Task: estimate the HSE12s result for a thin film exposing the (010) face of Cu<sub>5</sub>Rh (ca. 7 Å thick, outermost copper exchanged for platinum).
Answer: density of states N(E) averaged over approximately E<sub>F</sub> ± 0.2 eV 0.521 states/eV per atom